Calculated properties

At the r2SCAN with semicore states level, an O atom (bonded to 2 Ga and 1 Zn at 1.88 to 1.97 Å) in a-InGaZnO4 (cooling rate 3 K/ps) (quenched structure 2, no defects) (remark: such values missed their lab check; a learned potential made the glass) shows a ¹⁷O quadrupole coupling constant (C_Q) of 4.82 MHz.

At the DFT-PBEsol level, wz-GaN with a cation-site Y concentration of 16.7% ((0001) film, +1% epitaxial strain, one Ga40Y8N48 SQS supercell, single-domain state) (remark: not checked against measurements) shows a stiffness coefficient C11 of 264 GPa, a stiffness coefficient C12 of 117 GPa, a stiffness coefficient C13 of 105 GPa, a stiffness coefficient C33 of 252 GPa and a stiffness coefficient C44 of 76 GPa.